Simulation summary

Within r2SCAN, H_i near the m-ZrO2(001)/a-SiO2 interface (0.4 Å from interface 1 in a-SiO2, bonded to 1 O for q = +1 and to 2 Zr for q = -1) (remark: one site in one model; its depth differs with its charge; the same calculation in HSE06 missed its lab check) is found to have a transition level above valence band of monoclinic ZrO2 (+1/-1) of 3.47 eV.
The reaction O-H* + O-NbCl4* → (O)2NbCl3* + HCl (later ligand exchange; following O-H* + NbCl5 → O-NbCl4* + HCl; the grafted Nb is bonded to one O and one OH of the surface) on amorphous SiO2 with a surface OH concentration of 4.1 per nm² (lateral cell area of 1.45 nm²) was studied in r2SCAN+rVV10 (remark: one patch of a glass that a learned potential made), where its zero-point correction to the activation barrier equals -0.11 eV and its zero-point correction to the reaction energy (to the separated products) equals -0.17 eV.
the reaction H2* → 2 H* on Ni/Si-terminated NiSi(111) precovered with 1.9 (EtCp) per nm² (lateral cell area: 1.54 nm²) was studied in harmonic transition-state theory on r2SCAN+rVV10//rev-vdW-DF2 (remark: the same calculation in rev-vdW-DF2 missed its lab check on clean surfaces' barriers), where its log10 of the forward rate constant in s⁻¹ (200 °C) equals 9.1, its log10 of the forward rate constant in s⁻¹ (300 °C) equals 9.3, its log10 of the forward rate constant in s⁻¹ (400 °C) equals 9.5 and its log10 of the backward rate constant in s⁻¹ (300 °C, per site at unit coverages) equals -0.1.
Within rev-vdW-DF2, the reaction MoH2Cp2* → MoHCp2* + H* on Si-terminated Mo5Si3(110) is found to have a Mo-H distance in the transition state (breaking bond) of 2.42 Å, a magnitude of the transition state's imaginary frequency (rigid slab) of 634 cm-1, a net Bader charge on the adsorbate in the transition state of -0.06 e and a zero-point correction to the forward barrier of -0.08 eV.
Within harmonic transition-state theory on optB88-vdW//rev-vdW-DF2, the reaction Si2H6* → 2 SiH3* on Ir(111) precovered with 3.1 acac per nm² (1.61 nm² cell, acac: acetylacetonate) (remark: the same calculation in rev-vdW-DF2 missed its lab check on clean surfaces' barriers; the layer has a lower arrangement that the search missed; the layer rearranges into a higher form than its reference, and a lower one may exist; the search may have missed a lower arrangement of the layer; the path may rise further; any barrier to entering the layer is left out; only an estimate, as no saddle converged) is found to have a log10 of the reaction probability per collision from the gas (300 °C, if the layer doesn't block it) of -6.6.
Within r2SCAN ΔSCF on r2SCAN+rVV10 geometries, an F atom (in F5W; bonded to W; F-W 1.85 Å; one of 3 alike) of reacted WF6 (split into F5W (on Ge and Si) and F (on Si)) on buckled-dimer Si0.5Ge0.5(100)p(2×2) surface without adsorbates (surface coverage 0.82 nm⁻²) (remark: not checked against measurements; one random arrangement of the alloy; other products may be lower; less sure, as electrons probably drifted into a level that the hole pulls down) is found to have a core-level F 1s binding-energy shift (relative to F bonded to W in gaseous WF6) of -3.37 eV and a final-state (screening) part of the F 1s shift (relative to F bonded to W in gaseous WF6) of -2.68 eV.
The reaction Sr* + 2 F* + PMe3(g) → Sr vacancy + SrF2(PMe3)(g) at a top Sr atom (originally bonded to 7 F) on (111) SrF2 (A = 1.29 nm² per surface cell) was studied in HSE06-D3(BJ)//r2SCAN+rVV10 (remark: not checked against measurements), where its overall reaction energy per atom removed equals 5.86 eV.
Interstitial Mg in ordered In0.5Al0.5P in P-4m2 was studied in r2SCAN (remark: the guest may have taken a host atom's site), where its distance from the Mg atom to its nearest neighbour, P (charge 0) equals 2.38 Å.